First-principles data

Calculations on hcp-Hf symmetric tilt GB, GB plane (10-16), tilt axis [1-210] with RPBE (remark: the same calculation in r2SCAN missed its lab check) yield a GBE (grain boundary energy) of 0.855 J m⁻².

Calculations on an O vacancy near the interface of orthorhombic Hf0.5Zr0.5O2(100) on amorphous Al2O3 (3.3 Å into the orthorhombic Hf0.5Zr0.5O2 from interface 1, at a site bonded to 1 Hf + 2 Zr) with HSE (remark: one site in one model) yield a M_tot (spin) for charge state 0 of 0.00 μ_B and a shortest Hf-Zr internuclear distance across the vacancy with the defect in charge state 0 of 3.48 angstrom.

With PBEsol ΔSCF on HSE06 geometries, we obtain for an O atom (bonded to 3 Al at 1.78 to 1.89 Å; 2.9 Å from the defect's centre; 5.3 Å into the amorphous Al2O3 from the other interface) at an O vacancy with added Cl (charge +1; 5.2 Å into the amorphous Al2O3 from the interface) in a stack of a-Al2O3 on a-InGaZnO4 (remark: atoms' shifts narrowly missed their lab check; one small model of the interface) a ΔBE (O 1s, same atom, with defect minus without) of 0.66 eV, an O 1s chemical shift due to initial-state effects, relative to the same atom in the defect-free system of 0.79 eV and an O 1s ΔBE, final-state part (with defect minus without, same atom) of -0.13 eV.

Calculations on Ni migration by the interstitial mechanism in zinc-blende InP (F-43m) (path: the lowest for long-range travel, charge 0) with r²SCAN (remark: this method missed its lab check) yield a lowest eigenvalue of the saddle-point elastic dipole tensor relative to the orientation-averaged ground state (positive for lattice expansion) of -3.0 eV, an intermediate principal value of the saddle-point elastic dipole tensor relative to the orientation-averaged ground state (positive = expansive) of -2.9 eV and a maximum eigenvalue of the elastic dipole difference P_saddle − ⟨Pgs⟩, with ⟨ ⟩ the average over orientations (positive = expansive) of 5.0 eV.

With rev-vdW-DF2, we obtain for subsurface interstitial P under the Si-terminated IrSi(011) surface (axes b < a < c, 1.3 P atoms/nm², most stable site 2.15 to 4.3 Å deep) (remark: a whole plane shifted sideways, so it may depend on the slab's size) a height of P relative to the top atomic plane of the clean surface of -4.30 angstrom, a P–Si NN distance of 2.18 angstrom, a P–Ir NN distance of 2.22 angstrom and a net charge on phosphorus (Bader partitioning) of -0.12 e.

Calculations on anatase TiO2 (I41/amd) with Si on 3.12% of the Ti sites (9.1×10²⁰ cm⁻³) (periodic array of neutral dopants, at the undoped r2SCAN lattice, no spin-orbit coupling) with LAK on r2SCAN geometries (remark: not checked against measurements) yield a number of mobile carriers per dopant in the bands of the host of 0.00.

With rev-vdW-DF2, we obtain for Al(CH3)2 adsorbed on the Al/Co-terminated (110) surface of CoAl precovered with Al at 14.3 nm⁻² (0.91 nm² of surface per periodic cell) (remark: this method missed its lab check on clean surfaces; an adsorbed state may be short-lived) a formation energy with Al(s), CH4(g) and H2(g) as reference states of 0.63 eV and a change in E_ads with respect to the pristine surface (positive = less strongly bound) of 0.70 eV.

Calculations on the TiN/o-Hf0.5Zr0.5O2/TiN stack in short circuit ((001)-oriented Pca2_1 film, Ti-terminated (111) electrodes) (8 cation planes thick, ordered alloy, rock-salt TiN strained to fit the film, abrupt single-domain model, polarization counted from cubic fluorite, with Sc in place of all the outermost cations and 1/2 O removed for each outermost cation at its top interface, at the top electrode) with r2SCAN+rVV10 (remark: this method missed its lab check; includes any change in the interface's bonding) yield an effective screening length of 0.176 angstrom.

With HSE06 on r2SCAN geometries, we obtain for a Ga atom (neighbours O at 1.84, 1.85 and 1.87 Å; H at 1.58 Å; nearest metal Ga at 2.90 Å; 1.58 Å from the defect) at an O vacancy with one H 3.0 Å away (charge -1; as H on metal; the missing O was bonded to 3 Ga; the metals nearest to the vacant site are Ga at 1.4 Å, Ga at 1.7 Å, Ga at 2.2 Å, Ga at 3.5 Å and Ga at 3.5 Å) in a-InGaO (In:Ga = 1:5) (remark: such values missed their lab check; a learned potential made the glass; metals trap two of the electrons, and in HSE06 such forms are almost never as stable as charge +1; includes a lasting rearrangement of the glass) a ⁷¹Ga quadrupolar coupling constant C_Q of 8.1 MHz and an electric field gradient asymmetry parameter of 0.74.

Calculations on a Hf atom (bonded to 4 Cl, and to 2 O of the surface) of intact adsorbed HfCl4 on a-Ta2O5 (4.7 OH/nm²) (adsorbate coverage of 0.79 per nm²) with r2SCAN ΔSCF on r2SCAN+rVV10 geometries (remark: not checked against measurements; one small patch, and a learned potential made the glass; the surface is metastable, as it has a lower form; less sure for a transition metal in a compound) yield a XPS chemical shift of Hf 4f7/2 vs. Hf bonded to 4 Cl in HfCl4(g) of -2.47 eV, a Hf 4f7/2 XPS shift due to initial-state effects, relative to Hf with 4 bonded Cl neighbors in HfCl4 vapor of -1.26 eV and a final-state relaxation contribution to the Hf 4f7/2 chemical shift from hafnium bonded to 4 chlorine atoms in the free HfCl4 molecule of -1.21 eV.

Calculations on an O atom (neighbours Ga at 1.84 Å (which has 4 O), Zn at 2.01 Å (4 O), Zn at 2.07 Å (4 O), In at 2.21 Å (6 O)) in amorphous mixed oxide of indium, gallium and zinc in the atomic proportions 2:1:2 (defect-free, melt-quenched sample 6) with r2SCAN ΔSCF (remark: not checked against measurements; a learned potential made the glass) yield an O 1s core-level shift (CLS) from the mean O binding energy in the pristine film of 0.54 eV.

Calculations on missing O atom with N added, near the boundary of amorphous La2O3 on amorphous SiO2 (1.8 Å from interface 1 on the amorphous La2O3 side) with HSE (remark: one site in one model; the defect moves or rebonds away from this site; a lower structure may be missing; includes a wider rearrangement of the stack; not checked against measurements) yield a reaction energy of passivation with N2 as the atomic reservoir, EF at midgap of amorphous La2O3 (negative if exothermic) of 2.35 eV and a ΔE of the reaction defect + NH3 → passivated defect + 3/2 H2 at EF = midgap of amorphous La2O3 (ΔE < 0 exothermic) of 3.46 eV.

Calculations on the gas-phase protolysis Sc(Me-amd)3 + N2H4 → Sc(Me-amd)2(NH2NH) + HMe-amd (HMe-amd: N,N'-dimethylacetamidine, Me-amd: N,N'-dimethylacetamidinate) with r2SCAN-D4//ωB97X-D3(BJ) (remark: the same calculation in ωB97M-V missed its lab check on transition metals' reaction enthalpies) yield an enthalpy of reaction at 298 K of 50.7 kJ mol⁻¹.

With r2SCAN on HSE06 geometries, we obtain for the Zr–O complex (Zr_La–O_i) in hexagonal La2O3 (charge +2, spin 1/2, about C1 symmetry, nucleus: O with 4 La at 2.37 to 2.40 Å, 2.76 Å from the atom with the most spin) an electric quadrupole interaction constant eQV_zz/h of O-17 of -0.55 MHz and a spin density integrated over the atom's Voronoi cell of 0.046 electrons.

Calculations on the recoil ejection of SiBr from the surface of H/Si(100)-(2×1) (1 H per dimer atom, then H → Br at 3.4 nm⁻²) (whole SiBr group kicked along the outward surface normal, 3 Si–Si bonds to the surface, group's Si atom 2.07 Å below the topmost atom, 1.18 nm² cell, 0 K) with r²SCAN (remark: Bader's method divides the host's own bonds unreliably) yield a net atomic charge from Bader analysis of the Si atom about to be kicked of 0.52 e and an avg. Bader charge (bonded Si neighbors, pre-kick) of 0.28 e.

Calculations on cleavage of hydrogen from surface-bound CHCHCCHCH, with CHCHCCHC and H both staying adsorbed, on NiAl(100) terminated by aluminum with RPBE//rev-vdW-DF2 yield a reaction barrier measured from the adsorbed reactant of 2.26 eV.

With G0W0@ωB97X-D3(BJ)//ωB97X-D3(BJ), we obtain for gaseous Sc(OH)(OiPr)2 (name: hydroxodiisopropoxoscandium) (remark: not checked against measurements) a binding energy of the occupied level numbered 7 from the HOMO, degenerate sets counted once of 13.7 eV, a binding energy of the occupied level numbered 8 from the HOMO, degenerate sets counted once of 14.6 eV, a binding energy of the occupied level numbered 9 from the HOMO, degenerate sets counted once of 15.2 eV, a binding energy of the occupied level numbered 10 from the HOMO, degenerate sets counted once of 15.8 eV, a binding energy of the occupied level numbered 11 from the HOMO, degenerate sets counted once of 16.0 eV and a binding energy of the occupied level numbered 12 from the HOMO, degenerate sets counted once of 19.0 eV.

Calculations on the reaction of HfI4 with CH3SH to form Hf(CH3S)I3 and HI in the gas phase with PBE0-D3(BJ)//ωB97X-D3(BJ) (remark: the same calculation in ωB97M-V missed its lab check on transition metals' reaction enthalpies) yield an enthalpy of reaction at 298 K of 46.1 kJ mol⁻¹.

With transition-state theory with Eckart tunneling on ωB97M-V//ωB97X-D3(BJ), we obtain for the gas-phase silylation WOF4 + Si2Cl6 → WO(SiCl3)F3 + SiCl3F (remark: not checked against measurements) a high-pressure-limit log₁₀(reaction efficiency per collision) at 100 °C of -28.8, a high-pressure-limit log₁₀(reaction efficiency per collision) at 200 °C of -24.0, a high-pressure-limit log₁₀(reaction efficiency per collision) at 300 °C of -20.8 and a high-pressure-limit log₁₀(reaction efficiency per collision) at 400 °C of -18.6.

Calculations on an O atom (bonded to 3 Ga; 3.35 Å from the defect) at an O vacancy holding one H (charge +1; as H on metal; the missing O was bonded to 3 Ga; nearest metals Ga at 1.9 Å, Ga at 2.0 Å, Ga at 2.4 Å, Ga at 2.8 Å and Ga at 3.6 Å) in Ga2O3 with an amorphous structure with r²SCAN (remark: not checked against measurements; a learned potential made the glass; without the cell's charged background, about 0.2 eV higher per unit of positive charge; with the core hole its sign may differ) yield an initial-state chemical shift of the O 1s binding energy from its mean in the defect-free film of 0.58 eV and an O 1s BE shift (initial state only, same atom, defective minus pristine) of 0.18 eV.

With r2SCAN+rVV10//rev-vdW-DF2, we obtain for the reaction Rh(C2H4)2(Cp)* → Rh(C2H4)2* + (Cp)* on Rh(100) (remark: this method puts whole depositions too far uphill; an adsorbate's ring lies on the surface, and has nearly left its metal) a surface reaction energy ΔE, each adsorbate in its own cell of -1.26 eV.

Calculations on the Br interstitial (Br_i) in cubic W (Pm-3n) (p(HBr) = p(H2) = 1 bar, assuming no compound formation) with PBEsol on rescaled r2SCAN geometries (remark: not checked against measurements) yield a log10 of the bromine solubility (atoms per host atom) at 100 °C of -127.1, a log10 of the bromine solubility (atoms per host atom) at 400 °C of -73.1 and a log10 of the bromine solubility (atoms per host atom) at 800 °C of -47.9.

With HISS, we obtain for the O interstitial near the SiO2/4H-SiC(11-20) interface (host a-SiO2, depth from interface 1: 0.0 Å, bonded neighbors: 3 Si at q = +2, 2 Si at q = -2) (remark: one site in one model; includes a wider rearrangement of the stack; the defect moves or rebonds away from this site; its depth differs with its charge; the same calculation in HSE06 missed its lab check) a U_eff = E(q+1) + E(q−1) − 2E(q) at q = +1 of -0.72 eV and a U_eff = E(q+1) + E(q−1) − 2E(q) at q = 0 of 3.09 eV.

Calculations on the reaction TaCp(CO)4(g) + 2 SiH4(g) → TaSi2(s) + 5/2 C2H4(g) + 4 CO(g) + 3/2 H2(g) with RPBE//rev-vdW-DF2 (remark: this method missed its lab check, putting depositions too far uphill) yield an electronic reaction energy ΔEr of 1.58 eV, a reaction free energy at 200 °C with each gas at 1 bar of -1.82 eV, a reaction free energy at 300 °C with each gas at 1 bar of -2.52 eV and a reaction free energy at 400 °C with each gas at 1 bar of -3.22 eV.